| compound | symmetry | case | theory | remark | result |
|---|---|---|---|---|---|
| tetragonal GaRhEu | No. 129 | - | LDA | - | density of states within about 0.2 eV of the Fermi level 1.209 states/eV per atom; spin polarisation near the Fermi level 75.91 %; largest spin moment on one atom 6.684 μB |
| hexagonal Ti2ScB6 | No. 191 | - | GGA-PBEsol | - | density of states within about 0.2 eV of the Fermi level 0.189 states/eV per atom; shear modulus (Hill average) 252.3 GPa; Young's modulus (Hill average) 561.6 GPa; elastic constant C11 631.6 GPa; elastic constant C12 54.38 GPa; elastic constant C13 95.90 GPa |
| cubic Ga2Zn | No. 225 | - | mBEEF | doubtful | density of states within about 0.2 eV of the Fermi level 0.326 states/eV per atom; mean Fermi velocity 13.62 10⁵ m/s |
| alpha-Ta2C | P-3m1 | - | LDA (VWN) | - | density of states within about 0.2 eV of the Fermi level 0.249 states/eV per atom |
| Ti4ZrC4 | I4/m | - | LDA | - | density of states within about 0.2 eV of the Fermi level 0.320 states/eV per atom |
| rhombohedral Bi2CuRuO6 | No. 146 | at 4 GPa | LDA | not the ground state | density of states within about 0.2 eV of the Fermi level 0.696 states/eV per atom; largest spin moment on one atom 0.000 μB |
| tetragonal InSi5 | No. 123 | - | HSE06 | - | density of states within about 0.2 eV of the Fermi level 0.376 states/eV per atom |
| ε-titanium monoxide | - | -2.4% biaxial strain in the (10-10) plane | GGA-PBEsol | - | density of states within about 0.2 eV of the Fermi level 0.142 states/eV per atom; energy relative to the unstrained cell 17.79 meV/atom; mean in-plane stress, positive in tension -12.09 GPa |
| tetragonal Pd2Ta5 | No. 139 | +2.4% biaxial strain in the (001) plane | LDA | - | density of states within about 0.2 eV of the Fermi level 0.902 states/eV per atom |
| cubic ZnRh2Mg | No. 225 | on the lattice of MgRh2Si | r²SCAN | - | density of states within about 0.2 eV of the Fermi level 0.553 states/eV per atom; mean Fermi velocity 6.299 10⁵ m/s; Drude plasma energy (mean over directions) 7.294 eV; resistivity times mean free path, ρλ (mean over directions) 7.261 10⁻¹⁶ Ω m² |
| orthorhombic AlMoTi2N2 | No. 44 | at 8 GPa | GGA-PBEsol | - | density of states within about 0.2 eV of the Fermi level 0.630 states/eV per atom |
| TiNbO4 | I-4m2 | - | HSE06 | - | density of states within about 0.2 eV of the Fermi level 0.138 states/eV per atom; spin polarisation near the Fermi level 63.52 %; largest spin moment on one atom 0.622 μB |
| cubic ZnRb2F6 | No. 225 | on the lattice of Rb2HgF6 | HSE06 | doubtful: a missing or small moment may come from starting with too little spin, or none | density of states within about 0.2 eV of the Fermi level 1.056 states/eV per atom |
| rhombohedral InGa4P2Bi3 | No. 160 | - | LAK | - | density of states within about 0.2 eV of the Fermi level 0.060 states/eV per atom |
| orthorhombic Si3C | No. 44 | -4.5% biaxial strain in the (001) plane, other dimensions held | TPSS | - | density of states within about 0.2 eV of the Fermi level 0.196 states/eV per atom |
| HfVC | Pmn21 | - | HSE03 | - | density of states within about 0.2 eV of the Fermi level 0.574 states/eV per atom |
| hexagonal CoTiGe | No. 189 | -2.4% uniaxial strain along [11-20] | GGA-PBEsol | - | density of states within about 0.2 eV of the Fermi level 0.766 states/eV per atom; largest spin moment on one atom 0.000 μB; energy relative to the unstrained cell 5.271 meV/atom; uniaxial stress, positive in tension -5.428 GPa |
| perovskite-type Rh3LaB | - | - | HSE06 | - | density of states within about 0.2 eV of the Fermi level 0.504 states/eV per atom |
| tetragonal NiMg2 | No. 140 | - | LDA | doubtful | density of states within about 0.2 eV of the Fermi level 0.332 states/eV per atom |
| orthorhombic SnCa2Sb2 | No. 71 | - | optB86b-vdW | - | density of states within about 0.2 eV of the Fermi level 0.374 states/eV per atom |
| tetragonal Al2CuNiRu | No. 107 | - | OFR2 | - | density of states within about 0.2 eV of the Fermi level 0.441 states/eV per atom |
| monoclinic GaNb5 | No. 10 | - | HSE06 | - | density of states within about 0.2 eV of the Fermi level 0.725 states/eV per atom; shear modulus (Hill average) 56.25 GPa; Young's modulus (Hill average) 152.6 GPa; Poisson's ratio (Hill average) 0.356; longitudinal speed of sound in a polycrystal 5.434 km/s; transverse speed of sound in a polycrystal 2.567 km/s |
| B19 IrW | - | -0.75% biaxial strain in the (100) plane | SCAN | - | density of states within about 0.2 eV of the Fermi level 0.555 states/eV per atom; mean Fermi velocity 6.256 10⁵ m/s; energy relative to the unstrained cell 4.162 meV/atom; mean in-plane stress, positive in tension -6.042 GPa |
| rhombohedral AlGaIn3Sb5 | No. 160 | - | r²SCAN | - | density of states within about 0.2 eV of the Fermi level 0.024 states/eV per atom |
| trigonal AuZnBa2 | No. 156 | - | r²SCAN | - | density of states within about 0.2 eV of the Fermi level 1.062 states/eV per atom; Drude plasma energy (mean over directions) 2.722 eV; Drude plasma energy (in the basal plane) 2.598 eV; Drude plasma energy (along c) 2.953 eV; resistivity times mean free path, ρλ (mean over directions) 21.16 10⁻¹⁶ Ω m²; resistivity times mean free path, ρλ (in the basal plane) 23.45 10⁻¹⁶ Ω m² |
| FeSi2 | P4/mmm | -1% uniaxial strain along [001] | vdW-DF3-opt1 | - | density of states within about 0.2 eV of the Fermi level 0.396 states/eV per atom; mean Fermi velocity 2.228 10⁵ m/s; energy relative to the unstrained cell 1.647 meV/atom; uniaxial stress, positive in tension -4.372 GPa |
| cubic AlPtNiTi | No. 216 | at 8 GPa | BEEF-vdW | - | density of states within about 0.2 eV of the Fermi level 0.848 states/eV per atom; mean Fermi velocity 2.890 10⁵ m/s |
| Sc2GeS | R-3m | - | WC | - | density of states within about 0.2 eV of the Fermi level 0.291 states/eV per atom; mean Fermi velocity 4.483 10⁵ m/s |
| Nb3CN2 | Cm | - | TPSS | - | density of states within about 0.2 eV of the Fermi level 0.461 states/eV per atom |
| SrLaPt2P2 | P-3m1 | - | GGA-PBEsol | - | density of states within about 0.2 eV of the Fermi level 0.222 states/eV per atom; shear modulus (Hill average) 45.93 GPa; Young's modulus (Hill average) 120.3 GPa; elastic constant C11 207.7 GPa; elastic constant C12 112.5 GPa; elastic constant C13 56.77 GPa |
| Zr2Nb2CN3 | Cmmm | - | GGA-PBEsol | - | density of states within about 0.2 eV of the Fermi level 0.369 states/eV per atom; shear modulus (Hill average) 166.5 GPa; Young's modulus (Hill average) 417.0 GPa; Poisson's ratio (Hill average) 0.252; longitudinal speed of sound in a polycrystal 8.067 km/s; transverse speed of sound in a polycrystal 4.645 km/s |
| tetragonal CuPdSc2 | No. 123 | on the lattice of Sc2PdAg | r²SCAN | - | density of states within about 0.2 eV of the Fermi level 0.755 states/eV per atom; mean Fermi velocity 4.909 10⁵ m/s; Drude plasma energy (mean over directions) 5.779 eV; Drude plasma energy (in the basal plane) 5.854 eV; Drude plasma energy (along c) 5.627 eV; resistivity times mean free path, ρλ (mean over directions) 8.504 10⁻¹⁶ Ω m² |